Simulation summary

| Crystal | Symmetry | Method | Shear modulus (Hill average) [GPa] | Young's modulus (Hill average) [GPa] | Elastic constant C11 [GPa] | Elastic constant C12 [GPa] | Elastic constant C13 [GPa] |
|---|---|---|---|---|---|---|---|
| Zn₃HgS₃Se | No. 156 | DFT (r2SCAN) | 26.83 | 71.15 | 101.6 | 50.38 | 43.90 |